DFT results

| Crystal | Case | Functional | Remark | E_a from the adsorbed reactant [eV] | Transition-state energy relative to the gas-phase reactant [eV] |
|---|---|---|---|---|---|
| dissociation of adsorbed SiH₂I₂ into SiH₂I* and I* on Si-terminated TiSi₂(111) (C54 structure) bearing 5.9 I atoms per nm² | simulation cell of 1.36 nm² in the surface plane | rev-vdW-DF2 | this method missed its lab check on clean surfaces' barriers; the layer has a lower arrangement that the search missed; the surface itself rearranges | 1.29 | 0.78 |